DFT results

crystal; system; theory; total intrinsic atomic orbital charge on the outer waters [e]
[Al(C2H3O2)(OH)(H2O)4]+ in water; "octahedral, singlet, ligand bound by 1 carboxyl O; ligand, in any protonation state: acetate"; ωB97M-V/SMD//B3LYP-D4 with 12 explicit outer waters; 0.40
aqueous [VF7]²⁻ ion; pentagonal bipyramid, 2S+1 = 1; ωB97M-V/SMD//B3LYP-D4 with 12 explicit outer waters; -0.32